{"compound": "bare (001) surface of C54-TiSi2", "system": "surface Ti atom (bonded to 8 Si, and to Cl of the adsorbate; 0.1 Å above the adsorbate-free surface's top heavy atom) beside reacted SiMe3Cl (split into C3H9Si (on Si and Ti) and Cl (on Ti)), at a coverage of 0.64/nm²", "method": "r2SCAN ΔSCF on r2SCAN+rVV10 geometries", "remark": "its lab check passed, but had no case like this; the thin slab distorts; the surface is metastable, as it has a lower form; other products may be lower", "Ti 2p3/2 CLS relative to the substrate component [eV]": 0.94, "initial-state contribution to the substrate-referenced titanium 2p3/2 binding-energy shift [eV]": 1.26, "ΔBE_final(Ti 2p3/2) vs. substrate peak [eV]": -0.32}
{"compound": "pristine TiN(100)", "system": "surface Ti atom (bonded to 5 N, and to N of the adsorbate; 0.1 Å below the adsorbate-free surface's top heavy atom; one of 2 alike) beside intact adsorbed N2H4, at a coverage of 0.86/nm²", "method": "PBEsol ΔSCF on r2SCAN+rVV10 geometries", "remark": "its lab check passed, but had no case like this; the hole is probably overscreened in this small cell", "Ti 2p3/2 CLS relative to the substrate component [eV]": 0.10}